[HSE06 on r2SCAN geometries] amorphous oxide of In and Zn in the atomic ratio 5:1, O atom (bonded to 3 In; to 4 In without the defect; 2.70 Å from the defect) at an O vacancy holding two H (charge +2; as one H on metal and a hydroxyl; the missing O was bonded to 2 In and 1 Zn; nearest metals Zn at 1.9 Å, In at 2.3 Å, In at 2.5 Å, Zn at 2.7 Å and In at 3.4 Å) (remark: such values missed their lab check; a learned potential made the glass): ¹⁷O NMR quadrupolar coupling parameter C_Q = 5.97 MHz
[HSE06] zinc-blende indium monophosphide, (H_i–O_P) defect complex, charge +1, spin 1/2, about C3v symmetry, nucleus: P with 4 In at 2.55 to 2.56 Å, 8.11 Å from the atom with the most spin, mean of 3 alike (remark: this charge is never the stable one): Voronoi atomic spin population ρ = 0.014 electrons, N_s↑ − N_s↓ in the atom's PAW sphere = 0.002 electrons, atomic p spin population ρ_p (PAW sphere) = 0.007 electrons
[ωB97M-V/SMD//B3LYP-D4] aqueous-phase Si–O bond scission by H3PO4 + H3O⁺ in the SiO2 model cluster Si(OSiH3)(OH)2-OSiH3, associative mechanism, 3 additional explicit waters, preformed etchant complex at 1 mol/L (remark: this method missed its lab check): Gibbs free energy barrier at 25 °C (largest rise from the reactants or any preceding minimum) = 73.2 kJ/mol, log10 k (Eyring, per bond, k in s⁻¹, 25 °C, 1 M preassociated etchant) = 0.0
[one-shot HSE06 on r2SCAN+rVV10 orbitals and geometries] isolated slab with 5 metal-atom layers built from bulk ferroelectric Pca21 ZrO2 in the (111) orientation, polar axis: c, substitution: 3 O → 2 N, substitutions per face per cell: 1, cell area: 46 Å² (remark: not checked against measurements; the k-mesh can miss a band edge): χ (bulk CBM, P⁺ surface) = 1.12 eV